DFT results

B2 ZrIr by r2SCAN, from the Fermi surface → mean plasma frequency 7.50 eV
Y2ZnTe (Cmcm) by r2SCAN, from the Fermi surface → mean plasma frequency 2.78 eV
Y5InSe4 (I4/m) by r2SCAN+rVV10, from the Fermi surface → mean plasma frequency 3.63 eV
Ni3PtAl4 (P4/mmm) by r2SCAN, from the Fermi surface → mean plasma frequency 6.41 eV
Y2C3 (I-43d) by r2SCAN, from the Fermi surface → mean plasma frequency 1.35 eV
hexagonal NbSi2 by r2SCAN, from the Fermi surface → mean plasma frequency 3.44 eV [experiment: plasma energy = 2.3 eV (optical)]
NbNi5Cu2 (I4/mmm) by r2SCAN, from the Fermi surface → mean plasma frequency 3.27 eV
Pt2Al (Pmma) by r2SCAN, from the Fermi surface → mean plasma frequency 1.91 eV
orthorhombic LaTiO3 (Pnma) by r2SCAN+rVV10, from the Fermi surface → mean plasma frequency 0.55 eV
TaNbC2 (R-3m) by r2SCAN, from the Fermi surface → mean plasma frequency 7.18 eV
Ba2BiO4 (I4/mmm) by r2SCAN, from the Fermi surface → mean plasma frequency 2.81 eV
LiPdSn (P4/nmm) by r2SCAN+rVV10, from the Fermi surface → mean plasma frequency 5.50 eV